Simulation summary

* bilayer of MoSiGeN4 (N-Ge-N-Mo-N-Si-N from the bottom) on MoSi2N4 in AbBcBbA CbBaBbC stacking, atomic planes listed from the bottom, A/B/C for anions, layers strained to share one in-plane unit cell: optB86b-vdW (remark: not checked against measurements) energy of this stacking minus that of AbBcBbA BaAcAaB stacking 34.67 meV per unit cell, spacing of the atomic planes bounding the van der Waals gap 3.039 Å, electrostatic potential jump from the vacuum below to the vacuum above 546.5 mV, frequency of the shearing vibration between rigid layers 10.1 1/cm, LB mode frequency (rigid-layer approximation) 29.3 1/cm